Calculated properties

The reaction GeH4(g) → GeH3* + H* (dissociative adsorption) at two neighbouring rebonded atoms at a step's foot (bare Si and bare Si) on otherwise H-passivated Si(001)-2×1 surface with rebonded SB steps (surface supercell of 4.73 nm²) was studied in r²SCAN+rVV10 (remark: other bonds change too; the product isn't quite the equation's), where its change in zero-point energy from the separated reactants to the product equals 0.00 eV.

Within r²SCAN+rVV10, the etch step F(g) → F (on the site's own Ge), with the surface's Ge-F parted (the first reaction of F• near the Ge-Si back bond of (*Si)GeF3; once the site has reacted with 2 F2) on F-terminated Si$_{0.5}$Ge$_{0.5}$(100)-(2×1) surface with one F per dimer atom (site with one Ge atom initially bonded to three F (1.70, 1.74, 1.75 Å) and one Si (2.38 Å), 1.22 nm² surface cell) (remark: its electronic state is in doubt; one random arrangement of the alloy) is found to have a ΔE$_{ZPE}$ for the reaction, from isolated reactants to product of 0.06 eV.